With r2SCAN+rVV10, we obtain for the band of the bend of OH bonded to Si (2 modes per cell) at the reacting site after the step O-MoCl4* + H2O → O-MoCl3(OH)* + HCl (earlier: MoCl5 binds at O-H and loses Cl as HCl) on α-cristobalite SiO2(101) surface with 4.9 single silanol groups per nm² (1.6 nm² cell) (remark: such values missed their lab check in r2SCAN+rVV10; the product may have lower forms) a harmonic vibrational frequency of the band's lowest mode of 991 cm-1 and a maximum harmonic wavenumber among the band's modes of 1024 cm-1.
Calculations on the band of the antisymmetric Si-H stretch of SiH3 bonded to Si (2 modes per cell) at the reacting site after the step SiH4(g) → SiH3* + H* (at the two atoms of one dimer (bare Si and bare Si)) on (2×1) reconstruction of clean Si(001) (2.4 nm² cell) with r2SCAN+rVV10 (remark: the product may have lower forms) yield a harmonic vibrational frequency of the band's lowest mode of 2207 cm-1, a maximum harmonic wavenumber among the band's modes of 2220 cm-1, an ω_harm for an E-field along the surface normal of 2220 cm-1 and a harmonic wavenumber for an electric field parallel to the surface of 2210 cm-1.
Calculations on the band of the antisymmetric C-H stretch of CH3 bonded to N (the lower in wavenumber of 2 such; 3 modes per cell) at the reacting site after the step N-H* + Hf(NMe2)4 → N-Hf(NMe2)3* + HNMe2 on β-Si3N4(0001) with 6.0 NH2 and 6.0 NH per nm² (1.5 nm² cell) with r2SCAN+rVV10 (remark: such values missed their lab check in r2SCAN+rVV10; the product may have lower forms) yield a harmonic vibrational frequency of the band's lowest mode of 2911 cm-1, a maximum harmonic wavenumber among the band's modes of 2966 cm-1, an ω_harm for an E-field along the surface normal of 2956 cm-1 and a harmonic wavenumber for an electric field parallel to the surface of 2931 cm-1.
With r2SCAN+rVV10, we obtain for the band of the symmetric C-H stretch of CH3 bonded to N (2 modes per cell) at the reacting site after the step O-H* + SiMe2(NMe2)2 → O-SiMe2(NMe2)* + HNMe2 on hydroxylated α-Al2O3(0001) surface with 15.3 bridging OH groups per nm² (1.4 nm² cell) (remark: such values missed their lab check in r2SCAN+rVV10; the product may have lower forms) a harmonic vibrational frequency of the band's lowest mode of 2940 cm-1 and a maximum harmonic wavenumber among the band's modes of 2945 cm-1.
Calculations on the band of the bend of GeH bonded to three Ge (4 modes per cell) at the reacting site after the step PH3(g) → PH2* + H* (at two bonded surface atoms (bare Ge and bare Ge)) on (110)-oriented germanium with hydrogen surface termination outside the reaction site (1.4 nm² cell) with r2SCAN+rVV10 (remark: the product may have lower forms) yield a harmonic vibrational frequency of the band's lowest mode of 562 cm-1 and a maximum harmonic wavenumber among the band's modes of 576 cm-1.